Calculated properties

vdW-DF2 run on monoclinic ordered PbSnSe0.5Te1.25S0.25 (space group C2/m) (remark: doubtful: it includes the strain energy of another functional's geometry) finished: mixing enthalpy with respect to Cmmm Pb2Sn2SeTe3 and Cmmm Pb2Sn2SeS3 = 8.340 meV per atom